Simulation summary

Compound	Case	Method	Remark	Result
Cl substituting for Si at the coincidence interface of B20 CoSi(001) with O-terminated α-quartz SiO2(0001)	substituting on the most open Si site, one solute atom per 1.54 nm², matched at 8:7 surface cells, rotated by 0°, SiO2 strained by 2.9% and 1.8%	r²SCAN	not checked against measurements; an idealized interface, with no sites tried inside the SiO2; the partner has distorted; the host has moments that may be an artifact; the interface was relaxed in a higher electronic state; the solute relaxes over 1 Å off that site	segregation energy from a substitutional site in bulk CoSi (negative if bound) -4.95 eV
B_Si substitutional defect at the coincidence-site interface of B20-type CoSi(001) and Ti-terminated TiN(111)	A = 1.15 nm² per solute, coincidence lattice of 6:15 surface meshes, azimuthal rotation 0°, TiN strained by 1.5% and -2.4%	RPBE	not checked against measurements; an idealized interface, with no sites tried inside the TiN; the interface was relaxed in a higher electronic state	segregation energy from a substitutional site in bulk CoSi (negative if bound) (most stable site) -1.06 eV